DFT results

compound, space group, theory, remark, density of states within about 0.4 eV of the Fermi level [states/eV per atom]
HfZr3V2N6, P-1, DFT (PBEsol), doubtful: it relaxed to a cell whose proportions differ from the given one's by over 8%, 0.479